With PBEsol on rescaled RPBE geometries, we obtain for B bound to a monovacancy in cubic Co (cobalt metal) (space group Fm3̄m) (ferromagnetic, B coordinated by 12 Co, including the vacancy formation energy, referenced to B₂H₆ with H₂ released) (remark: not checked against measurements) a solution energy without ZPE correction of 0.72 eV and an E_sol incl. RPBE ZPE of 0.30 eV.
With rev-vdW-DF2 on r2SCAN+rVV10 geometries, we obtain for one Xe atom in hydrogenated amorphous silicon carbide (SiC:H) with 42% H (modelled as Si40C44H60) (at one cell's lowest site, centred 2.22 Å from the nearest atom of the undisturbed glass, closest contact Xe to H 2.44 Å) (remark: not checked against measurements; the glass is a bond-switching model) a binding energy of the dissolved species in the host (free gas as zero, negative if bound) of 0.66 eV.
Calculations on Ir_i in amorphous W₅₀Si₂₀N₃₀ (largest-void insertion with ionic relaxation, mean of the per-site values) with PBEsol on r2SCAN geometries (remark: not checked against measurements; a learned potential made the glass) yield an incorporation energy with respect to bulk Ir of 0.15 eV.
Calculations on a Ni atom occupying a N lattice site in cubic ZrN (zirconium(III) nitride) (space group Fm3̄m) (chemical-potential range limited by precipitation of the pure elements or by vacancies forming spontaneously, without other compounds as competing phases) with optB86b-vdW on r2SCAN geometries (remark: not checked against measurements) yield a Ni impurity formation energy in the Zr-rich limit, referenced to bulk Ni of 1.32 eV and a Ni impurity formation energy in the N-rich limit, referenced to bulk Ni of 4.14 eV.
Calculations on an interstitial He atom in cubic W (wolfram) (space group Im3̄m) (ground-state configuration, He in 4-fold W coordination, gaseous He as reservoir) with DFT (r2SCAN) (remark: not checked against measurements) yield a solution energy without ZPE correction of 6.47 eV and a dissolution energy including zero-point vibrational energy of 6.56 eV.
Calculations on one HF molecule in borophosphosilicate glass with three B and two P to 14 Si (modelled as Si28B6P4O75) (at one cell's lowest site, centred 2.58 Å from the nearest atom of the undisturbed glass, closest contact H to O 1.56 Å) with PBE0-D3(BJ) on r2SCAN+rVV10 geometries (remark: not checked against measurements; the glass is a bond-switching model; for the intact gas, which may also react with the glass) yield a binding energy of the dissolved species in the host (free gas as zero, negative if bound) of -0.78 eV.
With RPBE on r2SCAN geometries, we obtain for W on Mo's site in MoN (space group Pnma) (rich limits set by the pure elements or spontaneous vacancies, ignoring other compounds) (remark: not checked against measurements; the perfect host can distort, which makes this less sure) a W impurity formation energy in the Mo-rich limit, referenced to bulk W of 0.37 eV and a W impurity formation energy in the N-rich limit, referenced to bulk W of -0.07 eV.
With PBEsol on r2SCAN geometries, we obtain for a Ni atom occupying a Ti lattice site in tetragonal TiTaN₂ (space group I4₁/amd) (atomically ordered alloy) (remark: not checked against measurements) a solution energy of Ni relative to bulk Ni and bulk Ti of 3.90 eV.
Calculations on an extra Ru atom in amorphous Ta2O5 (charge +3, Fermi level at mid-gap, mean over cells' lowest sites) with r2SCAN+rVV10 on r2SCAN geometries (remark: not checked against measurements; a learned potential made the glass) yield an incorporation energy with respect to bulk Ru of 0.90 eV and a solution energy relative to an isolated Ru atom of -5.77 eV.
Calculations on borosilicate glass with four B for every 15 Si, containing one interstitial Ga atom (net charge +1, Fermi energy at midgap, cell average over ground-state sites) with DD-PBE0 on r2SCAN geometries (remark: not checked against measurements; the glass is a bond-switching model) yield a solution energy relative to an isolated Ga atom of -2.27 eV.
Calculations on W on Si's site in NiSi (space group Pnma) (rich limits set by the pure elements or spontaneous vacancies, ignoring other compounds) with RPBE on r2SCAN geometries (remark: not checked against measurements) yield a W impurity formation energy in the Ni-rich limit, referenced to bulk W of 2.13 eV and a W impurity formation energy in the Si-rich limit, referenced to bulk W of 3.05 eV.
Calculations on an Ir atom occupying an Al lattice site in cubic Al₃Sc (scandium trialuminide) (space group Pm3̄m) with optB86b-vdW on r2SCAN geometries (remark: not checked against measurements) yield a solution energy of Ir relative to bulk Ir and bulk Al of -1.19 eV.
With rev-vdW-DF2 on r2SCAN+rVV10 geometries, we obtain for one H2 molecule in Si₃₆N₂₂C₂₈H₅₄ model of a-SiCN:H at 39 at% H (guest in the most stable position of one cell, its centre 2.4 Å from the nearest atom of the empty glass, nearest guest–host pair H–H at 2.39 Å) (remark: not checked against measurements; the glass is a bond-switching model) a binding energy of the dissolved species in the host (free gas as zero, negative if bound) of -0.14 eV.
Calculations on one H2O molecule in regular-density glassy SiO₂ (structure created by bond switching) (most stable site in a single supercell, center 2.67 Å from the nearest unperturbed host atom, shortest guest–host distance d(H–O) = 1.87 Å) with r2SCAN on r2SCAN+rVV10 geometries (remark: not checked against measurements; the glass is a bond-switching model) yield a binding energy of the dissolved species in the host (free gas as zero, negative if bound) of -0.41 eV.
With DFT (r2SCAN), we obtain for interstitial Ru in Ta2AlC (space group P63/mmc) (remark: not checked against measurements) an E_sol(Ru) vs. bulk Ru of 1.33 eV.
With DD-PBE0 on r2SCAN geometries, we obtain for an extra Tl atom in organosilicate glass (SiCOH) with CH₂ as a quarter of its bridges (net charge 0, mean of per-cell minimum-energy sites) (remark: not checked against measurements; the glass is a bond-switching model) a solution energy relative to an isolated Tl atom of -0.12 eV.
Calculations on a Ru atom occupying a C lattice site in orthorhombic Mo₂C (molybdenum hemicarbide) (space group Pbcn) (chemical-potential range limited by precipitation of the pure elements or by vacancies forming spontaneously, without other compounds as competing phases) with RPBE on r2SCAN geometries (remark: not checked against measurements) yield a Ru impurity formation energy in the Mo-rich limit, referenced to bulk Ru of 4.46 eV and a Ru impurity formation energy in the C-rich limit, referenced to bulk Ru of 5.01 eV.
With r2SCAN on r2SCAN+rVV10 geometries, we obtain for one H2 molecule in Si₄₆N₃₂C₂₆H₂₈ model of a-SiCN:H at 21 at% H (guest in the most stable position of one cell, its centre 2.42 Å from the nearest atom of the empty glass, nearest guest–host pair H–H at 2.38 Å) (remark: not checked against measurements; the glass is a bond-switching model; for the intact gas, which may also react with the glass) a binding energy of the dissolved species in the host (free gas as zero, negative if bound) of -0.05 eV.
Calculations on an extra Cu atom in organosilicate glass (SiCOH) with two methyl groups to three Si (charge +1, Fermi level at mid-gap, mean over cells' lowest sites) with PBEsol on r2SCAN geometries (remark: not checked against measurements; the glass is a bond-switching model) yield an incorporation energy with respect to bulk Cu of 2.34 eV and a solution energy relative to an isolated Cu atom of -1.73 eV.
Calculations on one excess Ga atom in methyl-terminated silicate glass (SiCOH) having 2 methyl groups per 3 Si atoms (net charge +2, Fermi energy at midgap, cell average over ground-state sites) with DD-PBE0 on r2SCAN geometries (remark: not checked against measurements; the glass is a bond-switching model) yield a solution energy relative to an isolated Ga atom of 1.16 eV.
Calculations on H bound to a monovacancy in hexagonal Ti (titanium) (space group P6₃/mmc) (vacancy creation plus H insertion from a H₂ gas reservoir, H–Ti coordination number 5) with DFT (r2SCAN) (remark: not checked against measurements) yield a solution energy without ZPE correction of 1.52 eV and a dissolution energy including zero-point vibrational energy of 1.58 eV.
With r2SCAN+rVV10, we obtain for one Kr atom in Si₃N₄ in the amorphous state (most stable site in a single supercell, center 2.24 Å from the nearest unperturbed host atom, shortest guest–host distance d(Kr–N) = 2.58 Å) (remark: not checked against measurements; a learned potential made the glass) a binding energy of the dissolved species in the host (free gas as zero, negative if bound) of 3.59 eV and a ZPE correction to E_sol of 0.03 eV.
With DD-PBE0 on r2SCAN geometries, we obtain for an extra K atom in amorphous hydrogenated SiC (SiC:H) containing 42% H (net charge +1, Fermi energy at midgap, cell average over ground-state sites) (remark: not checked against measurements; the glass is a bond-switching model; the glass settled further in some cells) a solution energy relative to an isolated K atom of -1.12 eV.
Calculations on an extra Co atom in amorphous HfO2 (charge +1, Fermi level at mid-gap, mean over cells' lowest sites) with DFT (r2SCAN) (remark: not checked against measurements; a learned potential made the glass) yield an incorporation energy with respect to bulk Co of 1.06 eV and a solution energy relative to an isolated Co atom of -3.57 eV.